Relaxed structures from a DFT study of a neutral P atom on As's site in clean InAs(111)B-2×2

They can include metastable forms and reference structures, such as a clean host or a free molecule. Learned potentials proposed many of the starting structures, and made any amorphous part.

A slab (As71H18In60P), relaxed in r2SCAN+rVV10 with the first 45 atoms held:
150
Lattice="14.8993 0 0 7.4496 12.9031 0 0 0 32.5" pbc="T T F"
H 13.459 0.086 6
H 0.794 1.204 6
H 8.095 3.011 6
H 6.009 4.388 6
H 8.244 5.505 6
H 15.544 7.312 6
H 13.459 8.689 6
H 15.694 9.806 6
H 8.095 11.613 6
As 0 0 6.51
As 7.45 4.301 6.51
As 14.899 8.602 6.51
H 7.45 0 7.4
H 3.725 2.151 7.4
H 11.175 2.151 7.4
H 14.899 4.301 7.4
H 3.725 6.452 7.4
H 11.175 6.452 7.4
H 7.45 8.602 7.4
H 11.175 10.753 7.4
H 18.624 10.753 7.4
In 0 0 9.15
In 7.45 0 9.15
In 3.725 2.151 9.15
In 11.175 2.151 9.15
In 7.45 4.301 9.15
In 14.899 4.301 9.15
In 3.725 6.452 9.15
In 11.175 6.452 9.15
In 7.45 8.602 9.15
In 14.899 8.602 9.15
In 11.175 10.753 9.15
In 18.624 10.753 9.15
As 2.483 0 10.028
As 9.933 0 10.028
As 6.208 2.151 10.028
As 13.658 2.151 10.028
As 2.483 4.301 10.028
As 9.933 4.301 10.028
As 6.208 6.452 10.028
As 13.658 6.452 10.028
As 9.933 8.602 10.028
As 17.383 8.602 10.028
As 6.208 10.753 10.028
As 13.658 10.753 10.028
In 9.916 0.002 12.631
In 17.366 4.3 12.631
In 9.912 8.602 12.63
In 13.681 2.141 12.662
In 6.231 2.161 12.662
In 9.903 4.307 12.681
In 6.234 6.444 12.661
In 13.683 6.464 12.662
In 17.364 8.602 12.681
In 13.684 10.742 12.662
In 6.234 10.76 12.661
In 9.903 12.897 12.681
As 12.408 -0.001 13.471
As 4.958 4.302 13.471
As 12.42 4.303 13.51
As 4.98 8.602 13.526
As 12.406 8.602 13.471
As 12.42 12.901 13.51
As 8.696 2.141 13.573
As 1.247 2.159 13.572
As 16.149 6.44 13.572
As 8.693 6.469 13.586
As 8.693 10.735 13.586
As 16.149 10.763 13.572
In 12.417 0 16.073
In 4.967 4.301 16.073
In 12.417 8.602 16.073
In 8.685 2.151 16.212
In 16.134 2.15 16.212
In 12.422 4.308 16.165
In 16.146 6.444 16.212
In 8.659 6.51 16.23
In 5.037 8.602 16.186
In 8.659 10.694 16.231
In 16.147 10.759 16.212
In 12.423 12.896 16.165
As 11.199 2.124 17.007
As 3.75 2.176 17.006
As 7.412 4.318 17.016
As 3.765 6.433 17.006
As 11.184 6.486 17.005
As 14.862 8.602 17.017
As 11.184 10.717 17.005
As 18.664 10.77 17.005
As 22.311 12.885 17.016
As 7.444 -0.001 17.128
As 14.893 4.3 17.128
P 7.444 8.601 17.121
In 14.799 0 19.643
In 11.228 2.071 19.637
In 3.778 2.231 19.636
In 7.35 4.301 19.643
In 3.779 6.37 19.635
In 11.229 6.534 19.634
In 14.802 8.602 19.645
In 11.229 10.671 19.634
In 18.679 10.835 19.635
In 7.448 8.602 19.715
In 7.448 -0.001 19.787
In 14.898 4.3 19.787
As 2.484 -0.001 20.134
As 9.933 4.301 20.134
As 17.384 8.602 20.134
As 9.936 8.602 20.644
As 9.949 0 20.665
As 13.653 2.139 20.678
As 6.203 2.161 20.677
As 2.5 4.301 20.664
As 6.21 6.452 20.658
As 13.652 6.461 20.677
As 13.652 10.741 20.677
As 6.21 10.75 20.658
In 2.487 0.005 22.678
In 9.937 4.298 22.678
In 17.38 8.603 22.678
In 2.709 4.303 23.345
In 6.101 6.267 23.339
In 10.149 8.601 23.327
In 21.003 10.937 23.338
In 17.609 12.9 23.346
In 13.549 1.955 23.356
In 6.101 2.347 23.355
In 13.544 6.644 23.355
In 13.543 10.56 23.355
As 4.835 0.003 23.874
As 1.311 2.037 23.873
As 8.762 2.264 23.871
As 12.284 4.299 23.875
As 8.759 6.335 23.863
As 16.207 6.567 23.87
As 19.731 8.602 23.867
As 16.206 10.637 23.872
As 8.761 10.869 23.863
As 4.971 4.311 24.649
As 12.402 8.601 24.649
As 19.871 12.891 24.65
As 1.765 1.241 26.14
As 9.212 3.059 26.14
As 11.369 4.305 26.142
As 9.212 5.551 26.135
As 16.666 7.355 26.138
As 18.823 8.601 26.138
As 16.667 9.846 26.14
As 9.214 11.653 26.135
As 11.371 12.898 26.141
